First-principles data

[MACE-MPA-0 (machine-learned potential)] CsRbAg₆Te₃S (Cm): bulk modulus = 11 GPa